DFT results

Compound & Space group & Case & Method & min. optical phonon freq. at Γ (imag. as negative) [1/cm] \\
\hline
Sc$_{2}$Zr$_{2}$FeRuCo$_{2}$ & I4mm & -1.2% (001) biaxial strain & r²SCAN & 128.0 \\